1. MgLa₂GeO₆ in R3̄, rhombohedral, H_O center, 1 in every 18 substituted: HSE06 computed largest Eg near the Fermi energy 4.205 eV, computed HOMO-LUMO energy gap ΔEHL 0.000 eV
2. ScSi₂TaO₈ in I4̄, tetragonal, V_O× center (site 1 of 2), 48 atoms per supercell: PBEsol computed largest Eg near the Fermi energy 1.761 eV, computed HOMO-LUMO energy gap ΔEHL 1.761 eV